the transition state of the gas-phase ligand exchange PtCl2(CO)2 + SiF4 → PtClF(CO)2 + SiClF3, singlet path | ωB97X-D3(BJ) | abs(ν_imag) 121 cm-1 | Hirshfeld partial charge summed over the first reactant's atoms 0.37 e